formula	symmetry	case	theory	ΔE_c vs Si (HSE06) [eV]	hole barrier Φ_h from Si at the HSE06 level [eV]	minimum band offset relative to silicon (HSE06) [eV]
BaSrLuTaO6(001) slab	I-4	against: Si	band alignment (HSE06, as a correction to r2SCAN)	4.01	0.19	0.19